r2SCAN+rVV10 gives a vacuum-separated HfO₂ (100) slab containing 6 cation planes and constructed from the non-centrosymmetric orthorhombic structure (space group Pca2_1) (polar axis c, 1×2 cell, bare, doped with 1 Al for Hf and 1 interstitial H per 51 Å² cell, dopants in the second cation layer) (remark: not checked against measurements; includes a lasting rearrangement of the host) an average ECN of Al of 6.0, an average Al bond length of 1.912 angstrom, a mean QTAIM charge of Al of 2.52 e, a nearest Al–H separation of 2.33 angstrom and an average bond vector change in regions remote from the dopants of 0.02 angstrom.